Crystal & Symmetry & System & Functional & Distance from Ta to its nearest atom (at the core, charge +1) [Å] & Löwdin charge of Ta (at the core, charge +1) [e] & Distance of its best site from the core's centre (charge +1) [Å] & Excess Voronoi volume of its best site in the clean core (charge +1) [%] \\
\hline
SiC & P63mc & Ta_Si at the C core of the vacancy-type Frank partial, 4H polytype, b = 1/4[0001], u = ⟨11-20⟩, stacking-fault plane (0001), lowest-energy core model found, linear defect density 1 per 12.3 Å & r²SCAN & 2.00 & 1.21 & 2.4 & 10.4 \\